Computed values

[r2SCAN] PtAg3, (010) film, about 8 Å thick ({110} on the underlying cubic axes) (remark: doubtful): density of states within about 0.2 eV of the Fermi level = 0.209 states/eV per atom
[HSEsol] Sn₃MgO₄ in C2/m, #12 (remark: doubtful): hole mass (harmonic mean over directions) = 0.737 m_e